First-principles data

At the MACE-MPA-0 (machine-learned potential) level, FeV2W (space group No. 225) shows an atomic volume of 13.4 Å3/atom.
According to DFT (PBEsol), a (001) film of MgZnO2 (about 12 Å thick ({110} on the underlying cubic axes), with Sn for the outermost Zn) has a WF of 4.24 eV.
At the DFT (PBEsol) level, BrF2NaSn (space group No. 11) shows a calculated electronic band gap of 3.11 eV.
According to r2SCAN meta-GGA, HfNbMn2 (space group P4/mmm) has a mean density of states in a window of roughly ±0.4 eV centred on EF of 0.724 states/eV per atom, a spin polarization ratio near the Fermi energy of -51.03 % and a largest on-site spin moment of 0.595 μB.
In the lab, undoped P2SnZn (I-42d) shows a band gap of 1.66 eV. At the r2SCANh level, Sn-site W in chalcopyrite P2SnZn (sublattice concentration 1/8) shows a calculated largest energy gap near the Fermi level of 1.044 eV, a calculated E_LUMO − E_HOMO of 1.044 eV, a total magnetic moment per cell of 2 μB and a largest on-site spin moment of 1.089 μB.
According to HSE06+D3(BJ), a freestanding sheet of S4Sb6Te5 (space group No. 8) (1-layer) (remark: doubtful) has an ionization potential of 5.42 eV.
At the r2SCAN+rVV10 level, Al-site Cu in AlPt3 (space group No. 140) (sublattice concentration 1/8) shows a substitution energy E_sub of 2.79 eV.
At the DFT-LDA level, a neutral Co-on-Rh antisite defect (site 2 of 2) in Al4CoRh2 (space group No. 123) (relative to the pure elements, supercell of 28 atoms) (remark: doubtful: it includes the strain energy of another functional's geometry) shows a defect formation energy of 0.99 eV.
At the DFT (PBEsol) level, the (110) surface of CuV2O6 (space group P-1) (9.6 Å film) shows a specific surface energy of 0.72 J/m2.
At the HSE06 hybrid DFT level, Al5Co6Ti (space group No. 65) (remark: doubtful: it includes the strain energy of another functional's geometry) shows a ΔEf of -0.43 eV per atom.
According to HSE12, Hg2STe2Zn (space group No. 119) has a calculated largest energy gap near the Fermi level of 0.814 eV and a calculated E_LUMO − E_HOMO of 0.814 eV.
According to r2SCAN meta-GGA, the (010) surface plane of BiNbO4 (space group No. 15) (thickness t = 16.8 Å) has an electron affinity χ of 4.67 eV.
According to DFT (PBEsol), Ge2Ti2W (space group No. 127) has a mean density of states in a window of roughly ±0.4 eV centred on EF of 0.446 states/eV per atom.
At the DFT (PBEsol) level, Mo-site Ta in Al3Mo2V2 (space group No. 166) (sublattice concentration 1/8) shows a mean density of states in a window of roughly ±0.4 eV centred on EF of 0.624 states/eV per atom.
At the TM level, Ca-site Rh in Al2CaO4 (space group No. 11) (sublattice concentration 1/4) (remark: doubtful: it includes the strain energy of another functional's geometry) shows a substitution energy E_sub of 7.55 eV.
According to PET-OMat-S+D3(BJ) (machine-learned potential), a neutral S-on-Te antisite defect in Hf3S5Te (space group No. 157) (relative to the pure elements, supercell of 54 atoms) has a defect formation energy of -1.37 eV.
According to AM05, B20 PtAl (space group P213) has a mean density of states in a window of roughly ±0.4 eV centred on EF of 0.242 states/eV per atom.
At the HSE06 hybrid DFT level, Hg4S3Te (space group Pmn21) shows a calculated electronic band gap of 0.26 eV.
At the DFT (PBEsol) level, Ag-site Cd (13-fold site) in Ag2Al4Cu3Ti (space group No. 8) (sublattice concentration 1/6) shows a substitution energy E_sub of 0.39 eV.
At the HSE06 hybrid DFT level, Cd-site In in CdHg3STe3 (space group No. 38) (sublattice concentration 1/4) shows a calculated E_LUMO − E_HOMO of 0.000 eV.
According to mBEEF, neutral Ar in an interstitial position in Cu2GeS2Se2Zn (space group No. 42) (relative to the pure elements, supercell of 40 atoms) (remark: doubtful: it includes the strain energy of another functional's geometry) has a defect formation energy of 4.06 eV.
At the HISS level, a neutral missing Al atom in a sheet of AlCl6Co (supercell size: 32 atoms) (remark: doubtful: the cells may be in different spin or electronic states, so their differences needn't come from the stated change) shows an ionization potential of 8.37 eV.
According to DFT (PBEsol), In substituting for Pd (11-fold site) in Ca2Pd6Ga (space group C2/m) (1 in 24) has a mean density of states in a window of roughly ±0.4 eV centred on EF of 0.368 states/eV per atom.
At the HSE06 hybrid DFT level, P4Sr (space group No. 14) shows a calculated largest energy gap near the Fermi level of 0.894 eV and a calculated E_LUMO − E_HOMO of 0.894 eV.
At the optB88-vdW level, Se-site S (site 1 of 3) in Hg4Se3Te3Zn2 (space group No. 6) (sublattice concentration 1/6) (remark: doubtful: it includes the strain energy of another functional's geometry) shows a substitution energy E_sub of -0.25 eV.
According to DFT (PBEsol), Lu-site Ba (site 2 of 3) in LuO3Y (space group No. 8) (sublattice concentration 1/6) has a total magnetic moment per cell of 1 μB and a largest on-site spin moment of 0.355 μB.
According to PET-OMat-S (machine-learned potential), Mn3Nb2Ti (space group No. 123) has a softest optical mode frequency at q = 0 (negative if unstable) of 95.45 cm-1.
According to MACE-MPA-0 (machine-learned potential), Cd2OSe (space group I-42d) has a bulk modulus B of 63 GPa.
At the HSE06 hybrid DFT level, the (11-20) surface plane of BiLuO3 (space group No. 161) (thickness t = 8.8 Å) shows an ionization potential of 6.54 eV.
According to optB86b-vdW, Ir9Nb2Rh (space group No. 123) has a ΔEf of -0.40 eV per atom.
According to DFT (PBEsol), Sn (space group No. 194) has a mean density of states in a window of roughly ±0.2 eV centred on EF of 0.050 states/eV per atom.
According to DFT-LDA, S-site P (site 3 of 5) in S10Ti2Zr3 (space group No. 2) (sublattice concentration 1/20) has a calculated E_LUMO − E_HOMO of 0.000 eV.